NaSnBr3 (sodium tin tribromide) in P1, ordered Cm structure with 14% unlike-atom pairs
functional: LDA
remark: doubtful: it includes the strain energy of another functional's geometry
energy relative to the Cmc21 order: -24.69 meV/atom

BaCaHgP2 in P1, P1 order with 50% unlike pairs
functional: GGA-PBEsol
energy relative to the Cmc21 order: 90.22 meV/atom